Calculated properties

[r2SCAN] Nb4As3 (space group Cmcm), (113) facet: surface formation energy = 1.63 J m⁻²
[r2SCAN+rVV10] MoAl31Bi16Sb16 (space group C2), (11-1) surface: surface formation energy = 0.66 J m⁻²